DFT results

- Hg1 La1 Pd3 Rh1 [R3m]: DFT (PBEsol) V/N 18.0 Å3/atom